Simulation summary

| Formula | Symmetry | Case | Theory | Quadrupole coupling eQVzz/h of ⁶⁹Ga [MHz] | Net spin on the atom (in its Voronoi cell) [electrons] |
|---|---|---|---|---|---|
| wurtzite GaN | P63mc | Co on Ga's site, charge +1, spin 5/2, about C3v symmetry, nucleus: Ga with 4 N at 1.94 to 1.95 Å, 4.51 Å from the atom with the most spin, mean of 3 alike | PBEsol on HSE06 geometries | -2.07 | 0.000 |
| β-Ga₂O₃ | C2/m | Ca–Cl defect pair (Ca(Ga)–Cl(O)), charge +2, spin 1, on the Ga site with 4 O at a mean 1.84 Å and the O site with 3 Ga at a mean 1.91 Å, about C1 symmetry, nucleus: Ga with 6 O at 1.88 to 2.07 Å, 3.89 Å from the atom with the most spin | PBEsol on HSE06 geometries | -26.5 | -0.007 |